{"formula": "Mo6GaSi", "sg": "Pm-3", "xc": "HISS", "electronic DOS in a window of about ±0.4 eV centered on the Fermi energy [states/eV per atom]": 0.373}
{"formula": "TaNb2N3", "sg": "P21/m", "xc": "r2SCAN", "electronic DOS in a window of about ±0.4 eV centered on the Fermi energy [states/eV per atom]": 0.181}
{"formula": "La3Au4Sn2", "sg": "C2/m", "case": "(010) face, film thickness 4.7 Å", "xc": "r2SCAN", "remark": "doubtful", "electronic DOS in a window of about ±0.2 eV centered on the Fermi energy [states/eV per atom]": 0.551}
{"formula": "Hg2ZnSeTe2", "sg": "Cm", "case": "(010) face, film thickness 4.4 Å", "xc": "r2SCAN", "EA [eV]": 3.65}
{"formula": "MgO2", "sg": "Pa-3", "case": "Y substituting for Mg, 1 in 16", "xc": "r2SCAN", "total magnetic moment per cell [Bohr magnetons]": 1, "largest local spin magnetic moment μ_spin [Bohr magnetons]": 0.076}
{"formula": "ZnMoF6", "sg": "R-3", "case": "(11-20) surface, 13.0 Å film", "xc": "PET-OMat-S (machine-learned potential)", "surface energy γ [J/m2]": 0.56}
{"formula": "Sr3SmRhO6", "sg": "R-3c", "case": "Pd dopant on a Rh site (Pd(Rh)), 1/4 substitution", "xc": "PBEsol", "total magnetic moment per cell [Bohr magnetons]": 21, "largest local spin magnetic moment μ_spin [Bohr magnetons]": 5.033}
{"formula": "KAuCdSe2", "sg": "P-1", "case": "Ba dopant on a K site (Ba(K)), 1/6 substitution", "xc": "HSE06", "remark": "doubtful: it includes the strain energy of another functional's geometry", "substitutional energy [eV]": -0.07}